Computed values

Task: estimate the r2SCAN ΔSCF result for Ge_{N} in AlN (charge -1, atom: Al with 3 N at 1.89 to 1.90 Å and 1 Ge at 2.20 Å, 2.2 Å from the defect) (remark: such values missed their lab check, which had only other elements).
Answer: core-level Al 2p binding-energy shift (relative to the perfect crystal) -1.46 eV, initial-state part of the Al 2p shift (relative to the perfect crystal) -1.07 eV and final-state (screening) part of the Al 2p shift (relative to the perfect crystal) -0.39 eV

Q: What does RPBE give for the fcc Cu(001) / bcc Mo(001) junction (lower crystal first, 8:5 ratio of surface cells, max. strain 0.8%, 18° between close-packed directions of adjacent crystals) (remark: the same calculation in r2SCAN missed its lab check; an idealized interface)?
A: The work of adhesion (between the lower Cu and the upper Mo) is 2.67 J/m².

Q: What does r2SCAN meta-GGA give for an O atom (bonded to 2 In and 1 Ga; to 2 In, 1 Ga and 1 Zn without the defect; 3.76 Å from the defect) at interstitial H (charge -1; as a hydroxyl; nearest metals Ga at 2.4 Å, Zn at 2.6 Å, In at 2.7 Å, In at 2.7 Å and Zn at 3.0 Å) in amorphous oxide with a metal composition of In:Ga:Zn = 1:3:6 (remark: not checked against measurements; a learned potential made the glass; metals trap two of the electrons, and in HSE06 such forms are almost never as stable as charge +1; without the cell's charged background, about 0.2 eV higher per unit of positive charge; with the core hole its sign may differ)?
A: The initial-state O 1s binding-energy shift (relative to its element's mean in the defect-free film) is 0.07 eV and the initial-state O 1s binding-energy shift (relative to the same atom without the defect) is 0.02 eV.

Task: estimate the PBE0-D3(BJ)//ωB97X-D3(BJ) result for the cleavage of gaseous (InBr3)2 into the monomer anion InBr3⁻ and a neutral InBr3 monomer upon electron capture (remark: not checked against measurements).
Answer: thermochemical threshold energy at 0 K -1.27 eV

Task: estimate the HSE06-D3(BJ)//r2SCAN+rVV10 result for the etch step (*Si)GeCl3 + *Si-Cl → *Si-*Si + GeCl4(g), where the two that stay were already bonded before the step (GeCl4 leaving, with a neighbour's Cl; once the site has reacted with 2 Cl2; Ge in place of the reacting Si atom) on (2×1)-reconstructed Si(100) carrying one Cl on every dimer atom (cell area 1.18 nm²) (remark: r2SCAN+rVV10 missed its lab check on desorption; a better way to the gas may need less; includes the strain of a crowded layer).
Answer: desorption energy of the gaseous product 0.47 eV

Q: What does rev-vdW-DF2 give for Ti(CH3)Cl2* → Ti(CH3)Cl* + Cl* on the Si-terminated C54-TiSi2(111) surface?
A: The Ti-Cl distance in the transition state (breaking bond) is 3.38 Å, the magnitude of the transition state's imaginary frequency (rigid slab) is 65 cm-1, the net Bader charge on the adsorbate in the transition state is -0.47 e and the zero-point correction to the forward barrier is -0.01 eV.

Task: estimate the PW6B95-D3(BJ)//ωB97X-D3(BJ) result for the reactant complex of the gas-phase protolysis Al(CH3)2Cl + HN(CH3)2 → Al(N(CH3)2)(CH3)2 + HCl (singlet) (remark: not checked against measurements).
Answer: enthalpy at 298 K relative to the separated reactants -130.6 kJ/mol

Task: estimate the transition-state theory on optB88-vdW//r2SCAN+rVV10 result for the reaction [C5H7O2]* + HfCpCl3 → Cl* + [C5H7O2]Hf(C5H5)Cl2* (HfCpCl3 = trichloro(cyclopentadienyl)hafnium) at a full inhibitor layer of acetylacetone (enol) (bound by Hacac → C5H7O2* + ½ H2; 2.7 per nm²) on clean Cu(111) surface (10 Pa gas pressure, 1.48 nm² cell) (remark: not checked against measurements; from a constrained structure, not a true saddle; the top may be a constrained point on the way into the layer; with estimated vibrations).
Answer: Arrhenius activation energy of the reaction from the adsorbed state (250 °C) 0.75 eV, log10 of the rate constant of the reaction from the adsorbed state in s⁻¹ (250 °C) 5.3 and log10 of the reaction probability per collision (250 °C) -5.7

Task: estimate the RPBE + Boltzmann transport with electron-phonon scattering result for hcp Pb in P63/mmc (remark: the same calculation in r2SCAN missed its lab check on Hall coefficients for a constant mean free path; the phonons aren't converged).
Answer: ordinary weak-field Hall coefficient at 295 K (negative if electron-like) (field along a) 0.992 ×10⁻¹⁰ m³/C, ordinary weak-field Hall coefficient at 295 K (negative if electron-like) (field along c) 0.873 ×10⁻¹⁰ m³/C, ordinary weak-field Hall coefficient at 295 K (negative if electron-like) (averaged over directions) 0.952 ×10⁻¹⁰ m³/C and phonon-limited Hall mobility at 295 K (from the means over directions) 4.0 cm²/(V s)

Task: estimate the r2SCAN with HSE06 band edges result for Pd_{C} in 4H-CSi (site 2b, first shell 4 × Si at 1.88 Å on average, in the dopant's best-case growth limit, with Pd at -1.02 eV and C at -0.59 eV versus their elemental reference phases) (remark: not converged with the cell's size; not checked against measurements).
Answer: formation energy with Fermi level at valence band top (charge +2) 2.03 eV, formation energy with Fermi level at valence band top (charge +1) 3.78 eV, formation energy with Fermi level at valence band top (charge 0) 6.02 eV, formation energy with Fermi level at valence band top (charge -1) 9.16 eV, formation energy with Fermi level at valence band top (charge -2) 12.68 eV and formation energy with Fermi level in mid gap 5.17 eV

Q: What does harmonic transition-state theory on RPBE//rev-vdW-DF2 give for Si(CH3)3(OC(CH3)(CHC(CH3)(O)))* → Si(CH3)2(OC(CH3)(CHC(CH3)(O)))* + CH3* on the Ru(0001) surface?
A: The log10 of the backward rate constant in s⁻¹ (300 °C, per site at unit coverages) is 0.0 and the log10 of the reaction probability per collision from the gas (300 °C) is -20.8.

Task: estimate the r2SCAN meta-GGA result for O_{i} in β-N4Si3 (most stable geometry for each charge state) (remark: not checked against measurements).
Answer: relaxation volume (charge 0) 2.6 Å³, slope of the formation energy with tensile biaxial strain in the (001) plane (charge 0) -43 meV/%, slope of the formation energy with tensile strain under uniaxial stress along [100] (charge 0, minimum over orientations) -78 meV/% and slope of the formation energy with tensile strain under uniaxial stress along [100] (charge 0, maximum over orientations) 37 meV/%